Calculated properties

DFT-r2SCAN gives fcc Rh Σ5 (001) twist grain boundary containing Cu (1 solute atom per 0.72 nm²) (remark: this method missed its lab check) an energy change on moving the solute from a substitutional site in bulk Rh to the most stable segregation site of -0.21 eV.

DFT-r2SCAN predicts that W segregant at the Ti-terminated Rh(111)/TiN(111) coincidence interface (substituting on the most compressed Rh site, one solute atom per 1.00 nm², matched at 16:13 surface cells, rotated by 13.9°, TiN strained by -0.4% and -0.4%) (remark: not checked against measurements; an idealized interface, with no sites tried inside the TiN) has a dopant or impurity segregation energy, bulk Rh substitutional site as zero (negative if trapped) of 0.33 eV.

DFT-r2SCAN predicts that fluorine at the coincidence-lattice interface of rhodium (111) with the nitrogen-terminated (0001) face of WC-type TaN (substituting for Rh 2.8 Å from the interface plane, one solute atom per 1.00 nm², matched at 16:13 surface cells, rotated by 13.9°, TaN strained by 1.5% and 1.5%) (remark: not checked against measurements; an idealized interface, with no sites tried inside the TaN) has a dopant or impurity segregation energy, bulk Rh substitutional site as zero (negative if trapped) of -0.46 eV.

DFT-r2SCAN predicts that F at the Rh(111)/3C-SiC(111) coincidence interface with Si-terminated SiC (substituting on the most compressed Rh site, one solute atom per 0.75 nm², matched at 4:3 surface cells, rotated by 30°, SiC strained by 0.7% and 0.7%) (remark: not checked against measurements; an idealized interface, with no sites tried inside the SiC) has a dopant or impurity segregation energy, bulk Rh substitutional site as zero (negative if trapped) of -0.41 eV.

DFT-r2SCAN predicts that Ni segregant at the Al-terminated Rh(111)/α-Al2O3(0001) coincidence interface (substituting for Rh 3.2 Å from the interface plane, one solute atom per 0.75 nm², matched at 3:1 surface cells, rotated by 30°, Al2O3 strained by -2.2% and -2.2%) (remark: not checked against measurements; an idealized interface, with no sites tried inside the Al2O3; the cell's two interfaces act on each other across the thin layer; the host has moments that may be an artifact) has a dopant or impurity segregation energy, bulk Rh substitutional site as zero (negative if trapped) of -0.20 eV.

DFT-PBEsol gives S segregant at the coincidence interface between Rh(111) and β-Si3N4(0001) (Γ = 1/1.56 atoms/nm², 25:3 interface supercell, twisted by 30°, Si3N4 lattice strained 2% and 2%) (remark: not checked against measurements; an idealized interface, with no sites tried inside the Si3N4) an energy change on moving the solute from a substitutional site in bulk Rh to the most stable segregation site of -2.10 eV.